{"formula": "Pt vacancy on Al/Pt-terminated fluorite PtAl2(110)", "case": "unreconstructed", "xc": "RPBE", "remark": "not checked against measurements; this ideal face wouldn't be stable in equilibrium", "effective formation energy at 300 °C relative to the stoichiometric bulk crystal [eV]": 0.93}
{"formula": "Al2 Y1", "sg": "Fd-3m", "case": "Y–vacancy pair on the Al sublattice", "xc": "PBEsol", "remark": "the same calculation in r2SCAN missed its lab check on diffusion in compounds", "effective defect formation energy in the stoichiometric compound at 300 °C [eV]": 2.85}
{"formula": "CuAl2", "sg": "I4/mcm", "case": "Cu on Al's site paired with one Al vacancy", "xc": "r²SCAN", "remark": "this method missed its lab check on diffusion in compounds", "effective defect formation energy in the stoichiometric compound at 300 °C [eV]": 1.81}
{"formula": "single Zr atom adsorbed on the (001) surface (Si/Zr termination) of C49-structured ZrSi2", "case": "unreconstructed", "xc": "r²SCAN", "remark": "not checked against measurements; its lowest form is Zr on Si's site plus Si adatom; uses lower magnetic states in which it wasn't relaxed; this ideal face wouldn't be stable in equilibrium", "effective formation energy at 300 °C relative to the stoichiometric bulk crystal [eV]": 2.03}
{"formula": "AuAl2 (purple gold)", "sg": "Fm-3m", "case": "Al vacancy defect", "xc": "PBEsol", "remark": "the same calculation in r2SCAN missed its lab check on diffusion in compounds", "effective defect formation energy in the stoichiometric compound at 300 °C [eV]": 1.62}
{"formula": "Si-site vacancy at the Si-terminated surface of the ThSi2-type LaSi2(112) slab", "case": "without reconstruction, thermodynamically most stable termination", "xc": "r²SCAN", "remark": "not checked against measurements; this ideal face wouldn't be stable in equilibrium", "effective formation energy at 300 °C relative to the stoichiometric bulk crystal [eV]": 0.96}
{"formula": "Al2 Lu1", "sg": "Fd-3m", "case": "Lu vacancy defect", "xc": "r²SCAN", "remark": "this method missed its lab check on diffusion in compounds", "effective defect formation energy in the stoichiometric compound at 300 °C [eV]": 1.91}
{"formula": "Cu vacancy on Al-terminated C2/m CuAl(11-1)", "case": "reconstructed within the 1×1 surface cell to the lowest energy found, bulk cell angle β = 125°", "xc": "RPBE", "remark": "not checked against measurements; its lowest form is Al vacancy plus Al on Cu's site; this form of the face wouldn't be stable in equilibrium", "effective formation energy at 300 °C relative to the stoichiometric bulk crystal [eV]": -0.08}
{"formula": "Ni adatom on Ni/Si-terminated fluorite NiSi2(110)", "case": "unreconstructed", "xc": "r²SCAN", "remark": "not checked against measurements; which defect holds an off-stoichiometry is unsure; this ideal face wouldn't be stable in equilibrium", "effective formation energy at 300 °C relative to the stoichiometric bulk crystal [eV]": 1.56}
{"formula": "Al3 Os2", "sg": "I4/mmm", "case": "interstitial Os", "xc": "r²SCAN", "remark": "not checked against measurements; its lowest form is Os on Al's site plus Al interstitial; uses lower magnetic states in which it wasn't relaxed", "effective defect formation energy in the stoichiometric compound at 300 °C [eV]": 6.70, "pair binding energy (energy cost of separating the pair) for Os on Al's site and Al interstitial [eV]": -0.11}
{"formula": "Al2Ca", "sg": "Fd-3m", "case": "Ca on Al's site paired with one Al vacancy", "xc": "PBEsol", "remark": "the same calculation in r2SCAN missed its lab check on diffusion in compounds", "effective defect formation energy in the stoichiometric compound at 300 °C [eV]": 2.63}
{"formula": "Pd-site vacancy at the Pd-terminated surface of the Fe2P-type Pd2Si(10-11) slab", "case": "without reconstruction, thermodynamically most stable termination", "xc": "RPBE", "remark": "not checked against measurements; the crystal distorts easily, so it may depend on the cell", "effective formation energy at 300 °C relative to the stoichiometric bulk crystal [eV]": 0.33}
{"formula": "HfSi (hafnium monosilicide)", "sg": "Pnma", "case": "interstitial Si", "xc": "r²SCAN", "remark": "not checked against measurements", "effective defect formation energy in the stoichiometric compound at 300 °C [eV]": 4.86}
{"formula": "TaSi2", "sg": "P6222", "case": "interstitial Si", "xc": "PBEsol", "remark": "not checked against measurements", "effective defect formation energy in the stoichiometric compound at 300 °C [eV]": 4.23}
{"formula": "Al5 Mo1", "sg": "R-3c", "case": "interstitial Mo", "xc": "r²SCAN", "remark": "not checked against measurements; its lowest form is Mo on Al's site plus Al interstitial", "effective defect formation energy in the stoichiometric compound at 300 °C [eV]": 6.47, "pair binding energy (energy cost of separating the pair) for Mo on Al's site and Al interstitial [eV]": 0.55}
{"formula": "Mo3Si (trimolybdenum silicide)", "sg": "Pm-3n", "case": "Mo–vacancy pair on the Si sublattice", "xc": "RPBE", "remark": "the same calculation in r2SCAN missed its lab check on diffusion in compounds", "effective defect formation energy in the stoichiometric compound at 300 °C [eV]": 4.53}